Simulation summary

## amorphous In-Ga oxide (In:Ga = 1:1), O atom (neighbours Ga at 1.95 Å (which has 3 O), In at 2.23 Å (6 O), In at 2.23 Å (6 O), In at 2.37 Å (6 O); 2.6 Å from the defect) at an O vacancy (charge 0; the missing O was bonded to 1 In and 2 Ga; nearest metals Ga at 1.7 Å, Ga at 1.7 Å, In at 2.5 Å, In at 2.9 Å and Ga at 3.2 Å)
r2SCAN with half a core hole results
remark: such values missed their lab check; a learned potential made the glass
shift of the onset of the O K-edge absorption (relative to the same atom without the defect): -0.27 eV
shift of the centroid of the O K-edge absorption (relative to the same atom without the defect): -0.69 eV

## amorphous In-Ga-Zn oxide (In:Ga:Zn = 4:1:1), O atom (neighbours Zn at 1.98 Å (which has 5 O), In at 2.13 Å (4 O), In at 2.16 Å (6 O), In at 2.22 Å (6 O); 2.96 Å from the defect) at an O vacancy (charge 0; the missing O was bonded to 2 In, 1 Ga and 1 Zn; nearest metals Ga at 1.3 Å, In at 2.0 Å, In at 2.4 Å, Zn at 2.5 Å and In at 3.5 Å)
r2SCAN with half a core hole results
remark: such values missed their lab check; a learned potential made the glass
shift of the onset of the O K-edge absorption (relative to the same atom without the defect): -0.72 eV
shift of the centroid of the O K-edge absorption (relative to the same atom without the defect): 0.06 eV

## a-InGaZnO4, O atom (neighbours Zn at 1.86 Å (which has 3 O), In at 2.04 Å (5 O), In at 2.10 Å (5 O); 3.3 Å from the defect) at an O vacancy (charge +2; the missing O was bonded to 2 In and 1 Ga; nearest metals In at 2.3 Å, Ga at 2.9 Å, In at 3.0 Å, Ga at 3.7 Å and Ga at 3.8 Å)
LAK with a full core hole on r2SCAN geometries results
remark: such values missed their lab check; a learned potential made the glass
shift of the onset of the O K-edge absorption (relative to the same atom without the defect): 0.01 eV
shift of the centroid of the O K-edge absorption (relative to the same atom without the defect): -0.08 eV

## a-InZnO (In:Zn = 1:3), O atom (neighbours Zn at 1.93 Å (which has 4 O), Zn at 2.08 Å (4 O), In at 2.13 Å (4 O), In at 2.48 Å (6 O); 1.81 Å from the defect) at an O vacancy (charge +2; the missing O was bonded to 4 In; nearest metals In at 2.2 Å, In at 2.5 Å, In at 2.6 Å, In at 2.6 Å and Zn at 2.9 Å)
r2SCAN with a full core hole results
remark: such values missed their lab check; a learned potential made the glass
shift of the onset of the O K-edge absorption (relative to the same atom without the defect): -0.06 eV
shift of the centroid of the O K-edge absorption (relative to the same atom without the defect): -0.25 eV

## amorphous In-Ga-Zn-O (In:Ga:Zn = 5:1:6), O atom (neighbours Zn at 1.95 Å (which has 4 O), Zn at 1.98 Å (4 O), Zn at 1.99 Å (3 O), Zn at 2.00 Å (4 O); 2.34 Å from the defect) at an O vacancy (charge 0; the missing O was bonded to 1 In and 3 Zn; nearest metals In at 1.5 Å, Zn at 1.8 Å, Zn at 1.9 Å, Zn at 2.6 Å and Zn at 3.0 Å)
r2SCAN with half a core hole results
remark: such values missed their lab check; a learned potential made the glass
shift of the onset of the O K-edge absorption (relative to the same atom without the defect): -0.15 eV
shift of the centroid of the O K-edge absorption (relative to the same atom without the defect): -0.41 eV

## a-In2O3, O atom (of a hydroxyl; neighbours In at 2.14 Å (which has 6 O), In at 2.17 Å (6 O), In at 2.20 Å (5 O); H at 1.044 Å; 1.04 Å from the defect) at interstitial H (charge +1; as a hydroxyl; nearest metals In at 2.5 Å, In at 2.6 Å, In at 2.7 Å, In at 2.7 Å and In at 2.7 Å)
r2SCAN with a full core hole results
remark: such values missed their lab check; a learned potential made the glass
shift of the onset of the O K-edge absorption (relative to the same atom without the defect): 1.42 eV
shift of the centroid of the O K-edge absorption (relative to the same atom without the defect): 1.81 eV

## amorphous In-Ga-Zn oxide (In:Ga:Zn = 1:2:1), O atom (neighbours Ga at 1.86 Å (which has 5 O), Zn at 1.91 Å (4 O), In at 2.06 Å (5 O); 2.53 Å from the defect) at an O vacancy (charge +2; the missing O was bonded to 1 In and 2 Ga; nearest metals In at 1.8 Å, Ga at 1.9 Å, Ga at 2.2 Å, Ga at 3.5 Å and Zn at 3.7 Å)
r2SCAN with a full core hole results
remark: such values missed their lab check; a learned potential made the glass; includes a lasting rearrangement of the glass
shift of the onset of the O K-edge absorption (relative to the same atom without the defect): -0.83 eV
shift of the centroid of the O K-edge absorption (relative to the same atom without the defect): 0.83 eV

## amorphous In-Ga-Zn-O (In:Ga:Zn = 4:2:3), O atom (neighbours Zn at 2.04 Å (which has 4 O), In at 2.16 Å (5 O), In at 2.25 Å (5 O), In at 2.27 Å (6 O); 2.88 Å from the defect) at an O vacancy (charge 0; the missing O was bonded to 2 In and 2 Ga; nearest metals Ga at 1.5 Å, Ga at 1.9 Å, In at 2.4 Å, In at 2.5 Å and Zn at 3.5 Å)
LAK with a full core hole on r2SCAN geometries results
remark: such values missed their lab check; a learned potential made the glass; it may ionize in a larger cell
shift of the onset of the O K-edge absorption (relative to the same atom without the defect): -0.12 eV
shift of the centroid of the O K-edge absorption (relative to the same atom without the defect): -0.10 eV